Simulation summary

| compound | symmetry | system | method | remark | result |
|---|---|---|---|---|---|
| ZrO2 (zirconia) | Pca21 | Ag interstitial (Ag_i) | HSE06 | a lower state may be missing; the carriers may be the host's own; less sure for a partly filled d or f shell; the host's gap may be too narrow; this method missed its lab check | transition level ε(3+/2+) measured from the VBM 0.87 eV; transition level ε(3+/2+) measured down from the CBM 4.66 eV; transition level ε(2+/+) measured from the VBM 1.34 eV; transition level ε(2+/+) measured down from the CBM 4.18 eV; transition level ε(+/-) measured from the VBM 4.36 eV; transition level ε(+/-) measured down from the CBM 1.17 eV |
| amorphous SiC:H dielectric whose H atomic fraction is 42% (represented by Si40C44H60) | - | reaction Si-CH3 + H2O → Si-OH + CH4 of one molecule with one Si-CH3 bond, at one 1.89 Å bond picked for a low product, with the attacked Si bonded to 3 C and 1 Si, and the leaving C to 3 H and 1 Si at angles of 107°, 107° and 119° to the bond | r²SCAN+rVV10 | this method missed its lab check on reaction energies; the glass is a bond-switching model | energy change on reaction (starting from the free gas and the empty glass, by-product lost to the gas phase, negative if energetically favoured) -1.33 eV |
| the gas-phase dissociative ionization e⁻ + SbEt2 → SbEt⁺ + C2H5 + 2 e⁻ | - | - | B2GP-PLYP-D3(BJ)//ωB97X-D3(BJ) | not checked against measurements | 0 K thermochemical threshold energy 9.84 eV |
| the gas-phase silylation SiHCl3 + SiH2Cl2 → SiHCl2SiHCl2 + HCl | - | - | transition-state theory with Eckart tunneling on ωB97M-V//ωB97X-D3(BJ) | not checked against measurements | log10 of the fraction of collisions leading to reaction at 100 °C (high-pressure limit) -42.1; log10 of the fraction of collisions leading to reaction at 200 °C (high-pressure limit) -34.3; log10 of the fraction of collisions leading to reaction at 300 °C (high-pressure limit) -29.2; log10 of the fraction of collisions leading to reaction at 400 °C (high-pressure limit) -25.5 |
| amorphous SiO2 with 4.1 OH per nm² | - | reaction O-H* + SiH3Cl → O-SiH2Cl* + H2, 1.45 nm² cell | rev-vdW-DF2//r²SCAN+rVV10 | r2SCAN+rVV10 missed its lab check on barriers; one patch of a glass that a learned potential made; the slab has a lower form | transition-state energy relative to the adsorbed state 1.19 eV; TS energy relative to separated reactants 0.67 eV |
| Mo adatom (single) on Mo(110), top layer Mo_3Cr in composition | - | - | RPBE | not checked against measurements; the added element's arrangement is assumed | lowest hopping diffusion barrier 0.960 eV; activation barrier for atomic exchange between the adatom and the surface layer 1.833 eV |
| Cu-for-Ti substitution in amorphous Ti47N33O20 | - | site average | r2SCAN | not checked against measurements; a learned potential made the glass | substitution energy relative to bulk Cu and bulk Ti 3.39 eV |
| Sb-substituted 3C-SiC (F-43m) at a doping level of 1.5×10²¹ atoms/cm³ (3.12% of C lattice positions) | - | periodic dopants in the neutral charge state, lattice vectors of the r2SCAN-relaxed undoped host, spin-orbit effects omitted | r2SCAN | not checked against measurements | change in energy on doping of the lowest level arising from the conduction band edge splitting -0.517 eV; Bloch spectral weight of the lowest-lying level of the split CB edge 31 %; change in energy on doping of the second-lowest level arising from the conduction band edge splitting 0.073 eV; spectral weight of the second-lowest level formed by splitting of the conduction band edge E_c 66 % |
| GaN (gallium nitride) | - | W interstitial (W_i), charge +3, spin 1/2, about Cs symmetry, nucleus: W with 5 N at 1.97 to 2.49 Å and 1 Ga at 2.40 Å, part of the defect and with the most spin | HSE06 | - | net spin within the atom's Voronoi cell 0.852 electrons; site-projected net spin of s character (PAW sphere) 0.052 electrons; d-orbital spin population in the atom's PAW sphere 0.772 electrons; f-electron spin density integrated over the atomic PAW sphere -0.001 electrons |
| the gas-phase reaction V(NtBu)Me3 → V(NtBu)Me2 + Me | - | - | ωB97M(2)//PBE0-D3(BJ) | - | bond dissociation enthalpy at 298 K 270.7 kJ mol⁻¹ |
| single Cu self-adatom on Cu(110) under 1.5% biaxial compression | - | - | r²SCAN+rVV10 | - | adatom–Cu bond length (shortest) at the most stable site 2.34 Å; vertical distance above the outermost atom of the clean surface, at the minimum-energy site 1.12 Å; net Bader charge at the lowest-energy adsorption site -0.03 e; magnitude of the adatom's Hirshfeld magnetic moment (spin only) at the lowest-energy site 0.00 Bohr magnetons |
| near-interface arsenic dangling bond (backed by two gallium atoms and one aluminum atom) in a stack of Al2O3 on arsenic-terminated GaAs(001) | - | 1.0 Å into the GaAs from interface 2, the lower As-terminated (001) face of GaAs against Al2O3, total charge 0, reaction: As• + H2O → As-OH + H | HISS | one path at one site in one model; the released atom ends up bonded, not free; an end point may not be fully relaxed; more than one step, with one saddle converged; the path dips below its start; the reactants have a lower arrangement; not checked against measurements | forward reaction barrier 1.14 eV |
| Nb,N-codoped polar orthorhombic HfO2 (Pca2₁) with Nb on 3.12% of cation sites and N on 1.56% of anion sites | - | 0 GPa, Hf31NbO63N quasirandom supercell, single configuration, single domain, 1-axis on the long axis, 3-axis on the polarization vector as defined from cubic fluorite | r²SCAN+rVV10 | not checked against measurements | piezoelectric strain constant d33 -1.8 pm/V; piezoelectric strain constant d31 -3.0 pm/V; piezoelectric strain constant d32 -2.0 pm/V; piezoelectric strain constant d15 -2.8 pm/V; piezoelectric strain constant d24 6.9 pm/V; substrate-clamped piezoelectric response d33,f along c -3.36 pm/V |
| two-atom system of uncharged Pd and In in free space | - | lowest electronic state found, head-on collision, vs. center-of-mass energy | scalar-relativistic CCSD(T) | not checked against measurements | minimum interatomic separation R_min in a collision at 1 eV 1.950 Å; minimum interatomic separation R_min in a collision at 3 eV 1.862 Å; minimum interatomic separation R_min in a collision at 10 eV 1.692 Å; minimum interatomic separation R_min in a collision at 30 eV 1.483 Å; minimum interatomic separation R_min in a collision at 100 eV 1.218 Å; minimum interatomic separation R_min in a collision at 300 eV 0.960 Å |
| clean Ru(0001) | - | reaction [C6H17N2Si]* + Ru(C6H6)(chd) → [C6H17N2Si]Ru(C6H6)* + chd (Ru(C6H6)(chd) = (benzene)(1,3-cyclohexadiene)ruthenium) at a full inhibitor layer of bis(dimethylamino)dimethylsilane (bound by SiMe2(NMe2)2 → SiC6H17N2* + ½ H2; 1.9 per nm²), lateral cell area: 1.57 nm² | r²SCAN+rVV10 | not checked against measurements; from a constrained structure, not a true saddle; the true top may be higher | TS energy relative to separated reactants 2.32 eV; transition-state energy relative to the adsorbed state 3.10 eV |
| Si-terminated (112) slab of tetragonal MoSi2 with F substituted at one Si site 2.5 Å below the surface | - | - | RPBE on rescaled rev-vdW-DF2 geometries | the same calculation in rev-vdW-DF2 missed its lab check on pure metals | substitution energy of F for Si (F referenced to gas-phase HF minus ½ H2, Si to solid Si) 3.59 eV; segregation energy ΔE_seg referenced to a like site 4.4 Å beneath the surface (negative values favour this site) -0.17 eV |
| a-Si2N2O | - | reaction Si-O + HF → Si-F + H-O of one molecule with one Si-O bond, site selected as typical, Si–O distance 1.64 Å, first shell of 1 O and 3 N for the attacked Si and 2 Si for the leaving O, Si–O–Si = 114° | rev-vdW-DF2 on r²SCAN+rVV10 geometries | not checked against measurements; a learned potential made the glass | energy of the molecular precursor state relative to the gas-phase molecule plus the empty glass 0.02 eV |
| CH2CHCCH/Rh(211) | - | - | rev-vdW-DF2 | - | shortest C–Rh bond length between adsorbate and surface 2.03 Å; intra-adsorbate C–H bond length 1.10 Å; longest C-C bond length in the adsorbate 1.46 Å |
| bare Si(100), with buckled dimers (p(2×2)) versus amorphous Si3N4 with 4.3 NH2 and 4.3 NH per nm² | - | initial uptake of SiCl4 with no inhibitor, precursor at 10 Pa | transition-state theory on HSE06-D3(BJ)//r²SCAN+rVV10 (no better than guessing on published processes) | r2SCAN+rVV10 missed its lab check on sticking probabilities; first steps on ideal surfaces, not a film's selectivity; one patch of a glass that a learned potential made; the slab has a lower form; this approach missed its lab check on selectivity; uptake on bare Si may be too low | Δlog₁₀(uptake rate) at 400 °C (bare Si minus Si3N4) -1.5; Δlog₁₀(uptake rate) at 500 °C (bare Si minus Si3N4) -1.3; Δlog₁₀(uptake rate) at 600 °C (bare Si minus Si3N4) -1.1 |
| amorphous In-Zn mixed oxide with a molar In-to-Zn ratio of 1:1 | - | O atom (bonded to 3 In and 1 Zn; 3.03 Å from the defect) at interstitial H (charge +1; as a hydroxyl; nearest metals In at 2.5 Å, In at 2.7 Å, In at 2.7 Å, Zn at 2.8 Å and Zn at 2.9 Å) | r2SCAN | not checked against measurements; a learned potential made the glass; includes a lasting rearrangement of the glass; without the cell's charged background, about 0.2 eV higher per unit of positive charge; with the core hole its sign may differ | initial-state oxygen 1s core-electron binding energy minus its mean value in the film without defects -0.01 eV; defect-induced initial-state shift in the O 1s binding energy of the same atom 0.16 eV |
| a-Al2SiO5 | - | one N2 molecule, at one supercell's bottleneck, ringed by 3 Al, 3 Si and 6 O atoms and centred 1.59 Å from the nearest atom of the empty host, with a closest N–O contact of 2.37 Å | transition-state theory on r²SCAN+rVV10 | not checked against measurements; a learned potential made the glass; bonds of the glass change; uncertain by an order of magnitude or more; a real film may be far more permeable | log_10 of the 25 °C dilute-gas permeability through that cell, expressed in mol s⁻¹ m⁻¹ Pa⁻¹ -58.6; log_10 of the 200 °C dilute-gas permeability through that cell, expressed in mol s⁻¹ m⁻¹ Pa⁻¹ -42.7; log_10 of the 400 °C dilute-gas permeability through that cell, expressed in mol s⁻¹ m⁻¹ Pa⁻¹ -34.7; log_10 of the 900 °C dilute-gas permeability through that cell, expressed in mol s⁻¹ m⁻¹ Pa⁻¹ -26.4 |
| Ir(C2H4)2Cp/NH3/H2 thermal ALD process for Ir on Ir(111) | - | doses: 10 Pa for 2 s then 100 Pa for 10 s then 100 Pa for 10 s, with 5 s purges | a mean-field microkinetic model on r²SCAN+rVV10//rev-vdW-DF2 (worse than guessing on published processes) | this model missed its lab check; the model has no sink for the precursor's carbon, so any that stays limits growth; no growth of Ir; that may be false, as this functional puts deposition too far uphill | net growth per cycle (GPC) of Ir at 100 °C 0.00 atoms/nm² |
| CuAu-ordered AlAs2Ga | P-4m2 | F substitutional on As (FAs), ordered phase of the alloy | r²SCAN with HSE06 band edges | such peaks were too low in GaN | PL peak position for radiative electron capture by the +2 charge state 0.72 eV |
| wurtzite GaN with 16.7% Mg and 16.7% Si on the cation sublattice | - | stress-free, Ga32Mg8Si8N48 SQS supercell, one configuration | LDA | not checked against measurements | open-circuit LA velocity along c, v_L^D 8.40 km/s |
| Si(001)/Si2N2O interface | - | Si dangling bond (backed by three Si, a centre of the Pb family) near the interface, 0.8 Å into the Si from interface 1, total charge 0, reaction: Si• + HF → Si-F + H | RPBE | one path at one site in one model; the released atom ends up bonded, not free; an end point may not be fully relaxed; the path dips below its start; not checked against measurements | forward reaction barrier 0.75 eV; energy of the final state relative to the initial state -0.77 eV |
| Si on the Al site at the coincidence interface between Al3Sc(111) and Ta-terminated TaN(0001) in the WC structure | - | Γ = 1/0.87 atoms/nm², 1:4 interface supercell, twisted by 0°, TaN lattice strained -1.6% and -1.6% | PBEsol | the same calculation in r2SCAN missed its lab check; an idealized interface, with no sites tried inside the TaN; the conductor would break within itself first | Rice-Wang change in cleavage work per impurity atom (negative when embrittling), impurity left on the Al3Sc side of the cleaved interface -0.18 eV |
| amorphous In-Ga-Zn oxide (In:Ga:Zn = 1:1:2) | - | O atom (of a hydroxyl; neighbours Zn at 1.95 Å (which has 4 O), Ga at 2.04 Å (5 O), In at 2.62 Å (4 O); H at 0.981 Å; 0.98 Å from the defect) at interstitial H (charge -1; as a hydroxyl; nearest metals Zn at 2.4 Å, Ga at 2.6 Å, Ga at 2.7 Å, Zn at 3.0 Å and Ga at 3.0 Å) | r2SCAN | not checked against measurements; a learned potential made the glass; metals trap two of the electrons, and in HSE06 such forms are almost never as stable as charge +1; without the cell's charged background, about 0.2 eV higher per unit of positive charge; with the core hole its sign may differ | initial-state oxygen 1s core-electron binding energy minus its mean value in the film without defects 0.52 eV; defect-induced initial-state shift in the O 1s binding energy of the same atom 0.94 eV |
| HfO2 | - | recoiling O atom, monoclinic baddeleyite structure, axes a < b < c, β = 99°, bonded to 4 Hf, 192-atom cell at 0 K, kicked about 3° off [001], 50° from pointing at a bonded neighbour, on a line that passes 0.2 Å from the O atom 2.6 Å ahead | r²SCAN molecular dynamics | this method missed its lab check in oxides; may be off, as a trajectory didn't conserve energy well | threshold displacement energy for any permanent damage 19.7 eV; threshold displacement energy for Frenkel pair formation (not necessarily involving the struck atom) 19.7 eV |
| the (30-31) twin boundary in WC-type TaN | - | - | r2SCAN | - | maximum interstitial hole radius (hole center to nearest nucleus) 2.17 Å |
| monoclinic P21/c Hf0.5Zr0.5O2 co-doped with Al (6.25%) and Ta (6.25%) on the cation sublattice | - | stress-free, Hf14Zr14Al2Ta2O64 SQS supercell, one configuration | HSE06 on r²SCAN+rVV10 geometries | not checked against measurements | highest occupied state relative to that of the ferroelectric Pca2_1 phase (anion alignment) 0.04 eV; conduction band edge relative to that of the polar Pca21 phase, with levels aligned at the anions -0.19 eV |
| first intermediate formed when HF2⁻ cleaves the Si-N bond of Si(NH2)(OH)2-NH2 (a silicon nitride model cluster) in water | - | 3 further explicit waters, etchant at 1 mol/L, associative path; at this point: adduct | ωB97M-V/SMD//B3LYP-D4 | - | Wiberg bond index (WBI) for the Si-N bond to the departing group 0.73; IAO atomic charge at the Si centre 1.85 e; IAO partial charge of the leaving nitrogen atom -1.02 e; Wiberg bond order of the new Si–F bond 0.49 |
| interstitial N at the (211) twin grain boundary in C11b WSi2 | - | solute concentration at the boundary of 1 atom/0.85 nm² | RPBE | not checked against measurements | segregation energy of the most favorable segregation site, with respect to an interstitial site in bulk WSi2 (negative for binding) -1.88 eV |